DFT results

| formula | symmetry | method | magnetic moment [Bohr magnetons per atom] |
|---|---|---|---|
| Co3Mo | I4/mmm | PBEsol+SOC | 0.41 |